Formula; System; Functional; Remark; Adsorption energy (negative values indicate binding) [eV]; Adsorption energy penalty vs. the clean surface (positive = weaker binding) [eV]
Ru(CH2CHCHCH2)(CO)3 on the (0001) surface of ruthenium precovered with 10.1 oxygen atoms per nm²; periodic surface cell of 1.59 square nanometres; r2SCAN+rVV10//rev-vdW-DF2; "the same calculation in rev-vdW-DF2 missed its lab check on clean surfaces; a ligand is bound by another atom than usual"; -2.22; 2.66